{"formula": "monoclinic Sn4Ga2In5", "sg": "C2/m, No. 12", "case": "neutral V_Sn center (8-fold site), 33-atom cell", "xc": "HSE", "electronic density of states near the Fermi level (within about 0.4 eV) [states/eV per atom]": 0.414}
{"formula": "BaPt2In", "sg": "P63/mmc", "xc": "DFT-LDA", "remark": "doubtful", "electronic density of states near the Fermi level (within about 0.4 eV) [states/eV per atom]": 0.408}
{"formula": "tetragonal Ga4Pd3IrY2", "sg": "P-4m2, No. 115", "case": "Ag_Ir center, 1 in 4", "xc": "GGA-PBEsol", "electronic density of states near the Fermi level (within about 0.4 eV) [states/eV per atom]": 0.549}
{"formula": "tetragonal Pt5MgAs", "sg": "P4/mmm, No. 123", "xc": "OFR2", "electronic density of states near the Fermi level (within about 0.4 eV) [states/eV per atom]": 0.430}
{"formula": "CoPtCu3", "sg": "Cm", "xc": "HSE", "electronic density of states near the Fermi level (within about 0.4 eV) [states/eV per atom]": 0.259, "spin polarisation near the Fermi level [%]": -7.81, "largest single-site spin moment (m_max) [μB]": 2.300}
{"formula": "monoclinic ZnAu8Hf2", "sg": "C2/m, No. 12", "case": "neutral Zn_i center, 33-atom cell", "xc": "DFT-LDA", "electronic density of states near the Fermi level (within about 0.4 eV) [states/eV per atom]": 0.349}
{"formula": "tetragonal Zn2AuBaSi", "sg": "I4mm, No. 107", "case": "In_Zn center, 1 in 10", "xc": "r²SCAN+SOC", "electronic density of states near the Fermi level (within about 0.4 eV) [states/eV per atom]": 0.358}
{"formula": "orthorhombic Ga3Au4", "sg": "Fmm2, No. 42", "xc": "GGA-PBEsol", "electronic density of states near the Fermi level (within about 0.4 eV) [states/eV per atom]": 0.379}
{"formula": "tetragonal Ni2PdPt3Fe6", "sg": "P4/mmm, No. 123", "xc": "GGA-PBEsol", "electronic density of states near the Fermi level (within about 0.4 eV) [states/eV per atom]": 0.808, "spin polarisation near the Fermi level [%]": -44.18, "largest single-site spin moment (m_max) [μB]": 2.876}
{"formula": "W2MoSiC4", "sg": "P3m1", "case": "neutral C vacancy (next to 3 Mo and 1 W), 32-atom cell", "xc": "SCAN+rVV10", "electronic density of states near the Fermi level (within about 0.4 eV) [states/eV per atom]": 0.469}
{"formula": "Hf3Ir5B2", "sg": "P4/mbm", "xc": "TM", "electronic density of states near the Fermi level (within about 0.4 eV) [states/eV per atom]": 0.318}
{"formula": "Nb2PtSi2", "sg": "C2/m", "case": "Co substituting for Pt, 1 in 6", "xc": "HSE12", "electronic density of states near the Fermi level (within about 0.4 eV) [states/eV per atom]": 0.252}